initially bare Si0.5Ge0.5(100), with buckled dimers (p(2×2)), after adsorbing 0.8 O per nm², 1.23 nm² cell by r²SCAN+rVV10 (remark: a rebuilt layer, which a real surface needn't reach; from a provisional projection; one random arrangement of the alloy) -> mean O-Si ICOHP (added O bonded to 2 Si) -7.99 eV, mean O-Si bond order ICOBI (added O bonded to 2 Si) 0.78